Within HISS, Ga replacing Hf near the interface of an amorphous HfO2 layer on amorphous InGaZnO4 (1.7 Å into the amorphous HfO2 from interface 2, at a site bonded to 6 O) (remark: one site in one model; shallow levels aren't counted) is found to have a stable charge state at the a-InGaZnO4 VBM of 1 e and an equilibrium defect charge in the n-type limit, E_F = E_C of amorphous InGaZnO4 of -1 e.
A surface W atom (bonded to 10 W, and to C of the adsorbate; level with the adsorbate-free surface's top heavy atom; one of 3 alike) beside reacted CF2 (split into CF (on W) and F (on W)) on bare W(110) slab (coverage 0.88 per nm²) was studied in r2SCAN+rVV10 (remark: other products may be lower), where its shortest W–W bond length equals 2.68 Å, its maximum W–W bond length equals 3.31 Å and its d(W–C_ads) equals 2.10 Å.
Within rev-vdW-DF2, an ordered monolayer of the carboxylic acid C13H23F3O2 (R-COOH → RCOO* + H*, R = 12,12,12-trifluorododecyl, H* on a surface anion) on (-111) face of bare monoclinic ZrO2 (2.25 molecules per nm², 1 per cell) is found to have a tail gauche bond count of 0 per cell, a mean count of surface attachment bonds of 2 per molecule and an average O–Zr bond length (molecule–surface) of 2.23 Å.
A C atom (bonded to 3 H and Al) of intact adsorbed AlMeCl2 on bare Cu(111) slab (coverage 1.14 per nm²) was studied in r2SCAN ΔSCF on r2SCAN+rVV10 geometries (remark: not checked against measurements), where its core-level C 1s binding-energy shift (relative to C bonded to 3 H and Al in gaseous AlMeCl2, after adding the adsorbate-free surface's work function) equals -2.51 eV, its initial-state part of the C 1s shift (relative to C bonded to 3 H and Al in gaseous AlMeCl2, after adding the adsorbate-free surface's work function) equals -0.40 eV and its final-state (screening) part of the C 1s shift (relative to C bonded to 3 H and Al in gaseous AlMeCl2, after adding the adsorbate-free surface's work function) equals -2.11 eV.